HSE predicts that intermetallic Np2Pt2Sn (P4/mbm, No. 127) has a net moment of 1.6 μB/atom. HISS gives VW4S6Se4 (P3m1, No. 156) a net moment of 0.1 μB/atom. r²SCAN gives calcium manganese bismuth oxide (Ca2MnBiO6) (C2/m, No. 12) (-2.4% uniaxial deformation along [010], cell otherwise fixed) a net moment of 0.3 μB/atom. GGA-PBEsol gives CrVO4-type PVO4 (uudd state) a net moment of 0.0 μB/atom. GGA-PBEsol predicts that intermetallic Fe2Co3Pt (P-3m1, No. 164) (uniaxial [0001] strain of -1.2%) has a net moment of 1.7 μB/atom. GGA-PBEsol predicts that intermetallic Ni7Li3 (C2/m, No. 12) has a net moment of 0.3 μB/atom. HSE predicts that Cu2MnSiSSe3 (Cm, No. 8) (with the lattice vectors of Cu2CdSiSSe3) has a net moment of 0.6 μB/atom. GGA-PBEsol gives intermetallic MnFe8Pd2Ni (Pmm2, No. 25) (uniaxial [001] strain of -1.2%) (remark: doubtful) a net moment of 1.3 μB/atom. r²SCAN+SOC gives iron silicide (Fe5Si) (P4/mmm, No. 123) a net moment of 2.0 μB/atom. DFT-LDA gives RuAgCo (Pmm2) a net moment of 0.6 μB/atom. mBEEF predicts that sodium lithium manganese sulfide (NaLiMnS2) (Cm, No. 8) has a net moment of 0.0 μB/atom. rev-vdW-DF2 predicts that FeTeCl7 (P1, No. 1) (pressure: 2 GPa) has a net moment of 0.6 μB/atom. r²SCAN+D4 gives C4H12Br4CuN2 (C2/c) (at 12 GPa) a net moment of 0.0 μB/atom. HISS gives chromium tin carbide (Cr2SnC) (R3m, No. 160) a net moment of 1.6 μB/atom. DFT-LDA predicts that iron platinum nickel silicide (Fe2Pt5Ni2Si) (P4/mmm, No. 123) has a net moment of 0.8 μB/atom. GGA-PBEsol predicts that intermetallic Ru2Co2Ag (I4mm, No. 107) (with the lattice vectors of Ru2Co2Cu) has a net moment of 0.1 μB/atom.